[r2SCAN] monoclinic Y6Ge2TeSe3 in #5: density of states within about 0.4 eV of the Fermi level = 0.303 states/eV per atom, highest zone-centre vibration of the computed cell = 216.0 cm⁻¹, energy of mixing from Y3GeTe2 and Y3GeSe2 in the Immm structure = 11.77 meV/atom